First-principles data

Formula	Space group	Case	experiment	Functional	Remark	Result
Hf4AlP	I422	point defect Nb_Hf, 1/16 substitution	-	r²SCAN	-	substitution energy 0.2 eV
(100) Rh5Pt2 surface	I4/mmm	4.0 Å thick film	-	r2SCAN+SOC	-	WF 4.6 eV
(110) InAlP2 surface	I-42d	8.0 Å thick film	-	r²SCAN	-	electron affinity χ 4.0 eV
CsCuBi2S4	P2_1/m	point defect Se_S (next to 4 Bi), 1/16 substitution	-	SG4	doubtful: it includes the strain energy of another functional's geometry	substitution energy 0.1 eV
Nb10Si7	P-31m	point defect V_Si⁰ (6-fold site), 34-atom supercell, Nb-rich conditions	-	HSE06	-	formation enthalpy 0.0 eV
Cr4SnS8	F-43m	-	-	MACE-MPA-0 (machine-learned potential)	-	E_f -0.6 eV/atom
zero-dimensional perovskite Cs4PbBr6	R-3c	In substituting for Pb, 1 in 4	-	r²SCAN	-	net μ_spin per cell 1 μ_B; maximum local spin moment 0.392 μ_B
Ti3TaMo8	Immm	-	-	PBEsol	-	elastic Debye temperature θD 426.0 K
Ti4V2C3N3	P4mm	point defect Vac_Ti⁰ (site 2 of 4), supercell of 48 atoms	-	TM	-	electronic DOS in a window of about ±0.4 eV centered on the Fermi energy 0.404 states/eV per atom
Hg3SeTe2	P3m1	point defect Hg_Se⁰ (site 2 of 2), 36-atom simulation cell, with respect to the elemental phases	-	PBEsol	-	formation enthalpy 1.4 eV
Ti2W3N5	P-6m2	-	-	MS-PBEl	-	electronic DOS in a window of about ±0.4 eV centered on the Fermi energy 0.286 states/eV per atom
MgZn2-type YbCd2	-	point defect Yb_Cd⁰ (6-fold site), supercell of 36 atoms	-	PBEsol	-	electronic DOS in a window of about ±0.4 eV centered on the Fermi energy 3.673 states/eV per atom
Sr2IrZn	R3m	-	-	HLE17	-	electronic DOS in a window of about ±0.2 eV centered on the Fermi energy 0.692 states/eV per atom; mean Fermi velocity ⟨vF⟩ 4.198 10⁵ m/s
Sr3Cd2P4	C2/m	point defect C_P (8-fold site), 1/16 substitution	-	PBEsol	doubtful: the moment doesn't fit the electron count, so bands are partly filled on this k-mesh	computed energy separation between the highest filled and lowest empty states 0.000 eV
ScNi8P2	C2/m	-	-	HSE06	-	electronic DOS in a window of about ±0.4 eV centered on the Fermi energy 0.468 states/eV per atom
Ge3Se4	C2/m	(110) surface, 14.3 Å film	-	LDA	doubtful: it includes the strain energy of another functional's geometry	specific surface energy 0.4 J m-2
Sc8PdCu2	C2/m	point defect Cu_Sc⁰ (site 1 of 4), supercell of 33 atoms	-	HISS	-	electronic DOS in a window of about ±0.4 eV centered on the Fermi energy 0.505 states/eV per atom
(100) V5Ge surface	Cmmm	6.2 Å thick film	-	r2SCAN+D3(BJ)-ATM+SOC	-	WF 4.9 eV
DyPtGa	Pnma	-	-	r2SCAN+SOC	-	net magnetic moment μ 1.6 Bohr magnetons per atom
CeCoGe3	I4mm	-	-	HSE06	-	electronic DOS in a window of about ±0.2 eV centered on the Fermi energy 0.440 states/eV per atom
TaGe2	P3_212	point defect Bi_Ge, 1/18 substitution	-	PBEsol	-	electronic DOS in a window of about ±0.4 eV centered on the Fermi energy 0.330 states/eV per atom
V2TaNbO8	Immm	-	-	r²SCAN	-	E_f -2.8 eV/atom
Y3Pt4Ge4	C2/m	-	-	r²SCAN	-	cell parameter a 8.221 Å; length of lattice vector b 13.82 Å; cell length c 4.179 Å
La3RhAl3Sn2	P31m	point defect Ge_Sn, 1/6 substitution	-	PBEsol	-	electronic DOS in a window of about ±0.4 eV centered on the Fermi energy 0.479 states/eV per atom
Ge6SSe2Te3	P1	point defect Se_Ge⁰ (next to 1 S, 4 Se and 1 Te), supercell of 24 atoms	-	PBEsol	-	average displacement of first-nearest-neighbor atoms away from the defect site 0.111 Å; maximum host-atom displacement 0.307 Å
Li7TaO6	R3	point defect Na_Li (site 2 of 3), 1/14 substitution	-	r2SCAN+D3(BJ)-ATM	doubtful: it includes the strain energy of another functional's geometry	substitution energy 1.4 eV
antiferrodistortive SrTiO3	-	point defect Ir_Ti, 1/8 substitution	-	HSE06	-	computed energy separation between the highest filled and lowest empty states 1.198 eV; net μ_spin per cell 1 μ_B; maximum local spin moment 0.546 μ_B
Ti3WRu4	R-3m	-	-	r²SCAN	-	E_f -0.5 eV/atom
Sr2Rh2GeSi	P4mm	point defect Eu_Sr (next to 4 Rh and 4 Si), 1/8 substitution	-	PBEsol	-	substitution energy -0.2 eV
alpha-NiMoO4	C2/m	point defect Si_Ni (site 2 of 2), 1/4 substitution	undoped NiMoO4 (C2/m): band gap = 2.2 eV	r²SCAN	doubtful	computed largest eigenvalue gap in the neighborhood of the Fermi level 1.414 eV; computed energy separation between the highest filled and lowest empty states 0.187 eV
Ti2Ir2In	P4/mbm	point defect V_Ti⁰, 30-atom simulation cell, with respect to the elemental phases	-	HSE06	doubtful: it includes the strain energy of another functional's geometry	formation enthalpy 4.3 eV
(010) Mn2TiSe4 surface	Cm	5.2 Å thick film	-	HISS	doubtful: the cells may be in different spin or electronic states, so their differences needn't come from the stated change	net magnetic moment μ 1.3 Bohr magnetons per atom